{"formula": "(113)-oriented TiZnGa2 surface", "sg": "P4/mmm, tetragonal", "xc": "DFT (r2SCAN)", "work function Φ [eV]": 4.33}
{"formula": "(041)-oriented BaPtIn2 surface", "sg": "Cmcm, orthorhombic", "xc": "DFT (r2SCAN)", "work function Φ [eV]": 3.11}
{"formula": "(01-12)-oriented Rb2Au surface", "sg": "P-3m1, trigonal", "xc": "r2SCAN+rVV10", "work function Φ [eV]": 2.05}
{"formula": "(0001)-oriented ScHf2Nb2Hg2B8 surface", "sg": "P-3m1, trigonal", "xc": "DFT (r2SCAN)", "work function Φ [eV]": 4.63}
{"formula": "(40-1)-oriented CrAl2C2 surface", "sg": "C2, monoclinic", "xc": "DFT (r2SCAN)", "work function Φ [eV]": 4.64}
{"formula": "VTcSi4", "sg": "Cmmm", "case": "(100) surface", "xc": "DFT (r2SCAN)", "work function Φ [eV]": 4.18}
{"formula": "(001)-oriented Sc2Ti3C2N3 surface", "sg": "I4/mmm, tetragonal", "xc": "DFT (r2SCAN)", "work function Φ [eV]": 2.53}
{"formula": "(107)-oriented ordered W0.8Mo0.2 surface", "sg": "I4/mmm, tetragonal", "xc": "DFT (r2SCAN)", "work function Φ [eV]": 4.37}
{"formula": "(0001)-oriented Y2Hf2N3F2 surface", "sg": "R-3m, rhombohedral", "xc": "DFT (r2SCAN)", "work function Φ [eV]": 3.13}
{"formula": "C40 TiSi2", "sg": "P6222", "case": "(22-43) surface", "xc": "DFT (r2SCAN)", "work function Φ [eV]": 4.15, "experimental value": "TiSi2 (Fddd): work function 4.1 eV"}
{"formula": "(001)-oriented Pd4Sb surface", "sg": "C2/m, monoclinic", "xc": "DFT (r2SCAN)", "work function Φ [eV]": 4.85}
{"formula": "(001)-oriented CuH2S4 surface", "sg": "C2/m, monoclinic", "xc": "r2SCAN+rVV10", "work function Φ [eV]": 4.58}